Computed values

Within r2SCAN, Hg2GaC (P21/c, no. 14) is found to have a D_calc of 9.52 g/cc, a cohesive energy per atom of 2.80 eV per atom and a Fermi-level density of states of 0.27 per eV per atom.

Within r2SCAN, at 300 K with vibrations, Cu3Ga (P63/mmc) is found to have a phonon-corrected volume V at 300 K from the r2SCAN meta-GGA of 12.34 A^3/atom.

Pd3PtHg4 (I4/mmm, no. 139) was studied in r2SCAN, where its heat of formation equals -0.17 eV per atom.

The (110) surface of Sb4O4BrF3 (Pc) was studied in r2SCAN+rVV10, where its specific surface energy equals 0.25 J m⁻².